## WMo3VC5 (Amm2)
PET-OMat-S (machine-learned potential) results
lowest ω_opt(Γ) (< 0 if imaginary): 109.8 cm-1

## hexagonal ScPd₆Ge₂ (P6̄2m, no. 189)
PET-MAD-S 1.6 (machine-learned potential) results
lowest ω_opt(Γ) (< 0 if imaginary): 43.38 cm-1

## Sr3ZrFe2O9 (P4/mmm)
SevenNet-l3i5 (machine-learned potential) results
lowest ω_opt(Γ) (< 0 if imaginary): -119.5 cm-1

## TaW7 (P4/mmm)
EAM (force field) results
lowest ω_opt(Γ) (< 0 if imaginary): 125.2 cm-1